ordered In0.5Al0.5P in P-4m2, Ce_In by r2SCAN meta-GGA → net atomic charge of Ce from Bader analysis, defect charge state +1 1.73 e, net atomic charge of Ce from Bader analysis, defect charge state 0 1.66 e